Computed values

When ordered CuSbSe0.75S0.25Te in #6 (-3% biaxial strain parallel to (001)) is calculated with rev-vdW-DF2, the harmonic mean of the directional hole effective masses is 0.433 mₑ, the E(ε) − E(0) is 14.81 meV atom⁻¹ and the average in-plane stress (tensile positive) is -3.143 GPa.
When C4H10N2O4 in #56 (ε_biax = +2% in the (010) plane, all other strains zero) is calculated with HISS (remark: doubtful), the harmonic mean of the directional hole effective masses is 3.003 mₑ.
We ran DFT (PBEsol) on CsCl-type quicklime (P = 4 GPa) and found that its harmonic mean of the directional hole effective masses is 0.681 mₑ.
We ran rev-vdW-DF2 on oxygen in #12 (remark: doubtful) and found that its harmonic mean of the directional hole effective masses is 2.160 mₑ.
We ran r2SCAN+D4 on C20H10N2 in #2 (P = 1.5 GPa) (remark: doubtful: the cell isn't fully relaxed) and found that its harmonic mean of the directional hole effective masses is 2.496 mₑ.
When Al3Ga2BAs6 in #8 (ε_biax = +2.4% in the (010) plane, all other strains zero) is calculated with DFT (PBEsol), the harmonic mean of the directional hole effective masses is 0.122 mₑ, the E(ε) − E(0) is 14.01 meV atom⁻¹ and the average in-plane stress (tensile positive) is 4.217 GPa.
When lithium orthovanadate in #13 (-3% axial strain along [010] at fixed cross-section) is calculated with DFT (LDA), the harmonic mean of the directional hole effective masses is 1.408 mₑ.
We ran revTPSS on ordered Si0.5Sn0.5 in #156 and found that its harmonic mean of the directional hole effective masses is 0.106 mₑ.
We ran DFT (r2SCAN) on ordered Rb3OCl0.5Br0.5 in #65 and found that its harmonic mean of the directional hole effective masses is 1.309 mₑ.
We ran DFT (r2SCAN) on Ag5Se2Cl in #12 and found that its harmonic mean of the directional hole effective masses is 0.755 mₑ.
We ran DFT (PBEsol) on CdYAsO in #129 (remark: doubtful) and found that its harmonic mean of the directional hole effective masses is 0.263 mₑ.
When BiS2 in C2/m (-0.8% uniaxial strain along [001]) is calculated with r2SCAN+D3(BJ) (remark: doubtful), the harmonic mean of the directional hole effective masses is 0.323 mₑ.
We ran DFT (PBEsol) on TaLi7O6 in #146 and found that its harmonic mean of the directional hole effective masses is 1.146 mₑ.
When ZnPb3S2Te2 in #156 is calculated with AK13, the harmonic mean of the directional hole effective masses is 0.870 mₑ.
When ordered Sr2Zn0.5Cd0.5Pb2OS6 in #81 is calculated with hybrid DFT (HSE06) (remark: doubtful), the harmonic mean of the directional hole effective masses is 0.526 mₑ.
When BeLiP in #194 is calculated with revTPSS, the harmonic mean of the directional hole effective masses is 0.466 mₑ.
We ran DFT (r2SCAN) on SnCdK2I6 in #146 (+2% biaxial strain parallel to (0001)) and found that its harmonic mean of the directional hole effective masses is 0.788 mₑ, its E(ε) − E(0) is 2.650 meV atom⁻¹ and its average in-plane stress (tensile positive) is 0.515 GPa.
When C7H8S in #4 is calculated with r2SCAN+D3(BJ), the harmonic mean of the directional hole effective masses is 5.228 mₑ.
When β-V2O5 in P21/m (+2% biaxial strain in the (001) plane, other dimensions held) is calculated with rev-vdW-DF2, the harmonic mean of the directional hole effective masses is 2.403 mₑ, the E(ε) − E(0) is 6.938 meV atom⁻¹ and the average in-plane stress (tensile positive) is 5.012 GPa.
We ran DFT (PBEsol) on ordered MgSn0.75Ge0.25P2 in #1 and found that its harmonic mean of the directional hole effective masses is 0.343 mₑ.
We ran mTASK on TiGeSi2O8 in #6 and found that its harmonic mean of the directional hole effective masses is 1.505 mₑ.
When bromoform (CHBr3) in #173 (P = 8 GPa) is calculated with DFT (LDA) (remark: doubtful), the harmonic mean of the directional hole effective masses is 1.345 mₑ.
When Ca5B3O9F in #8 (strained +6.75% in shear between [100] and [010]) is calculated with vdW-DF (remark: doubtful), the harmonic mean of the directional hole effective masses is 6.121 mₑ.
We ran r2SCAN+D3(BJ) on Ga4TeS3 in Pm (+1.12% shear strain between [100] and [010]) and found that its harmonic mean of the directional hole effective masses is 0.435 mₑ, its E(ε) − E(0) is 0.353 meV atom⁻¹ and its shear stress τ is 0.428 GPa.